When CoNb2Ti (space group Imm2) is calculated with optB88-vdW, the average DOS within approximately ±0.2 eV of the Fermi level is 1.185 states/eV per atom, the mean carrier speed at the Fermi energy is 2.425 10⁵ m/s, the spin polarization ratio near the Fermi energy is 10.10 % and the largest on-site spin moment is 0.805 μB. When PtLuP (space group P-6m2) is calculated with DFT-PBEsol, the average DOS within approximately ±0.2 eV of the Fermi level is 0.365 states/eV per atom and the mean carrier speed at the Fermi energy is 5.969 10⁵ m/s. When ZnRhHf4 (space group P4/mmm) (+1% biaxial strain in the (001) plane) is calculated with DFT-HSE06, the average DOS within approximately ±0.2 eV of the Fermi level is 0.430 states/eV per atom, the strain-induced change in total energy is 1.775 meV atom⁻¹ and the ⟨σ∥⟩ (tension positive) is 1.741 GPa. We ran DFT-r2SCAN on Al3Ni4Hf (space group P4/mmm) and found that its average DOS within approximately ±0.2 eV of the Fermi level is 0.458 states/eV per atom. When BaMgSiSn2 (space group I-4m2) (on the lattice of BaMgGaSn2) is calculated with DFT-HSE06, the average DOS within approximately ±0.2 eV of the Fermi level is 0.227 states/eV per atom. When Co3HoB2 (space group P6/mmm) (+1.5% uniaxial strain along [11-20]) is calculated with LDA+U (remark: doubtful), the average DOS within approximately ±0.2 eV of the Fermi level is 0.551 states/eV per atom and the spin polarization ratio near the Fermi energy is -6.47 %. When NiNb (space group P4/mmm) (on the lattice of VNi) is calculated with MS2, the average DOS within approximately ±0.2 eV of the Fermi level is 0.588 states/eV per atom, the mean carrier speed at the Fermi energy is 5.728 10⁵ m/s and the largest on-site spin moment is 0.043 μB. We ran DFT-r2SCAN on ordered GaP0.25Sb0.75 (space group Cm) and found that its average DOS within approximately ±0.2 eV of the Fermi level is 0.017 states/eV per atom. We ran DFT (LDA) on Mo2CGe (space group R3m) (on the lattice of V2CGe) and found that its average DOS within approximately ±0.2 eV of the Fermi level is 0.538 states/eV per atom and its mean carrier speed at the Fermi energy is 4.984 10⁵ m/s. We ran DFT-HSE06 on L12 Ir3Hf (+2.25% shear strain between [001] and [110]) and found that its average DOS within approximately ±0.2 eV of the Fermi level is 0.483 states/eV per atom, its mean carrier speed at the Fermi energy is 6.144 10⁵ m/s, its strain-induced change in total energy is 5.692 meV atom⁻¹ and its τ is 5.313 GPa. When AgNiZn2 (space group P4/mmm) is calculated with SOGGA, the average DOS within approximately ±0.2 eV of the Fermi level is 0.449 states/eV per atom and the mean carrier speed at the Fermi energy is 6.467 10⁵ m/s. We ran DFT-PBEsol on LaScP2 (space group P4/mmm) (on the lattice of LaYP2) and found that its average DOS within approximately ±0.2 eV of the Fermi level is 0.120 states/eV per atom.